Calculated properties

dissociation of BHOC(CF3)(CHC(CF3)(O))* into hfac* and BH* on the Rh(111) surface, hfac: hexafluoroacetylacetonate; RPBE//rev-vdW-DF2; activation barrier from the adsorbed reactant: 1.38 eV
reaction AlH3(N(CH3)3)* → AlH2(N(CH3)3)* + H* on Al/Sc-terminated Al3Sc(111) precovered with 10.3 Sc per nm², surface cell area 1.16 nm²; optB88-vdW//rev-vdW-DF2 (remark: the same calculation in rev-vdW-DF2 missed its lab check on clean surfaces' barriers; it may split as it lands; the saddle has no imaginary mode on a rigid slab); activation barrier from the adsorbed reactant: 0.10 eV
the reaction WF4* → WF3* + F* on W(110); RPBE//rev-vdW-DF2; activation barrier from the adsorbed reactant: 0.73 eV; energy of the transition state relative to the gas-phase reactant: -2.48 eV
SiH3N(CH3)2* → N(CH3)2* + SiH3* on Si-terminated RhSi(011) (MnP-type, b < a < c); rev-vdW-DF2 (remark: this method missed its lab check; it probably has a faster way to split); activation barrier from the adsorbed reactant: 0.69 eV; energy of the transition state relative to the gas-phase reactant: -1.07 eV
Ta(CH3O)2* dissociation to Ta(CH3O)* + CH3O* on TaSi2(10-12)-Si; RPBE//rev-vdW-DF2; activation barrier from the adsorbed reactant: 0.02 eV
reaction Al(CH3CH(CH2)CH3)(N(CH3)2)* → Al(CH3CH(CH2)CH3)* + N(CH3)2* on Al-terminated Al3Ti(110); rev-vdW-DF2 (remark: this method missed its lab check); activation barrier from the adsorbed reactant: 0.83 eV
H–P bond scission of PH* to H* + P* over Mo(110); optB88-vdW//rev-vdW-DF2 (remark: the same calculation in rev-vdW-DF2 missed its lab check); activation barrier from the adsorbed reactant: 0.17 eV
the reaction Cu(dmap)* → Cu* + dmap* on Al-terminated θ-CuAl2(001), dmap: 1-dimethylamino-2-propoxide; optB88-vdW//rev-vdW-DF2 (remark: the same calculation in rev-vdW-DF2 missed its lab check; the saddle has no imaginary mode on a rigid slab; the surface itself rearranges); activation barrier from the adsorbed reactant: 0.37 eV
formation of CH3C(CH2)CH3* and an adsorbed nitrogen atom from CH3C(CH2)(CH3)N* on nitrogen-terminated ε-TaN(10-11); RPBE//rev-vdW-DF2; activation barrier from the adsorbed reactant: 0.60 eV
the reaction CH2CC* → CHCC* + H* on Si-terminated C49-TiSi2(021) (axes a < c < b); r²SCAN+rVV10//rev-vdW-DF2 (remark: the same calculation in rev-vdW-DF2 missed its lab check); activation barrier from the adsorbed reactant: 0.95 eV
the reaction tmeda* → CH3N(CH3)CH2CHN(CH3)CH3* + H* on Al/Ni-terminated NiAl(110), tmeda: tetramethylethylenediamine; RPBE//rev-vdW-DF2 (remark: the reactant is unbound in this method, so this means little); activation barrier from the adsorbed reactant: 1.33 eV
the reaction TiI3* → TiI2* + I* on Si-terminated TiSi(210) (axes b < c < a); rev-vdW-DF2 (remark: this method missed its lab check; the top lies below the separated reactants or products); activation barrier from the adsorbed reactant: 0.49 eV
splitting of chemisorbed CH3CH into adsorbed CH2CH and a hydrogen adatom on Si-terminated MoSi2(112) with the tetragonal structure; optB88-vdW//rev-vdW-DF2 (remark: the same calculation in rev-vdW-DF2 missed its lab check); activation barrier from the adsorbed reactant: 1.16 eV
the reaction AlH3* → AlH2* + H* on Ru(0001); rev-vdW-DF2 (remark: this method missed its lab check); activation barrier from the adsorbed reactant: 0.08 eV; energy of the transition state relative to the gas-phase reactant: -3.62 eV
reaction CH2C* → CH2* + C* on Si-terminated HfSi(210) (axes b < c < a); r²SCAN+rVV10//rev-vdW-DF2 (remark: the same calculation in rev-vdW-DF2 missed its lab check); activation barrier from the adsorbed reactant: 2.16 eV
the reaction Ti(CH3CH(CH3)O)N* → Ti(CH3CH(CH3)O)* + N* on N/Ti-terminated TiN(100); RPBE//rev-vdW-DF2; activation barrier from the adsorbed reactant: 3.12 eV
C2H5* → C2H4* + H* on Co/Si-terminated CoSi2(110); RPBE//rev-vdW-DF2 (remark: the barrier may be too low, as DFT didn't follow the whole path); activation barrier from the adsorbed reactant: 0.86 eV
Al(CH2CHCH2)(CH3)* dissociation into Al(CH3)* and CH2CHCH2* on the Al/Co-terminated CoAl(110) surface; rev-vdW-DF2 (remark: this method missed its lab check); activation barrier from the adsorbed reactant: 0.19 eV
dissociation of adsorbed CHOH into adsorbed COH and adsorbed H on the Ru/Si-terminated (110) surface of CsCl-type RuSi; rev-vdW-DF2 (remark: this method missed its lab check); activation barrier from the adsorbed reactant: 0.64 eV
the reaction Mo(NH2)(OH)* → Mo(NH2)* + OH* on Mo/N-terminated β-Mo2N(001); rev-vdW-DF2 (remark: this method missed its lab check; the program warned about an electronic state); activation barrier from the adsorbed reactant: 1.46 eV
reaction Ta(N(CH3)2)2* → Ta(N(CH3)2)* + N(CH3)2* on Al-terminated Al3Ta(110); r²SCAN+rVV10//rev-vdW-DF2 (remark: the same calculation in rev-vdW-DF2 missed its lab check); activation barrier from the adsorbed reactant: 1.22 eV
dissociation of adsorbed CH2CO into adsorbed CHCO and H on Co(0001); rev-vdW-DF2 (remark: this method missed its lab check); activation barrier from the adsorbed reactant: 0.32 eV; energy of the transition state relative to the gas-phase reactant: -1.12 eV
AlH(CH3)2* dissociation into AlH(CH3)* and CH3* on the Al/Rh-terminated RhAl(110) surface; optB88-vdW//rev-vdW-DF2 (remark: the same calculation in rev-vdW-DF2 missed its lab check; a bond is so stretched that an adsorbate may be little more than its pieces; only an estimate, as no saddle converged); activation barrier from the adsorbed reactant: 0.29 eV
Ti(CH3CH(CH2)CH3)F3(ad) → TiF3(ad) + CH3CH(CH2)CH3(ad) (γ-TiAl(110) slab, Al termination); rev-vdW-DF2 (remark: this method missed its lab check); activation barrier from the adsorbed reactant: 0.96 eV